Simulation summary

Q: What does GGA-PBEsol give for MnMoWV in P-43m?
A: The average volume per atom is 13.6 Å³ per atom.

Q: What does rVV10 give for TiBrI2 in Ama2 (remark: doubtful)?
A: The average volume per atom is 33.1 Å³ per atom.

Task: estimate the GGA-PBEsol result for NbTlLi2O4 in I-42m.
Answer: average volume per atom 13.9 Å³ per atom

Q: What does r²SCAN give for CuCr5Se8 in F-43m (+2.4% biaxial strain in the (001) plane)?
A: The average volume per atom is 20.8 Å³ per atom.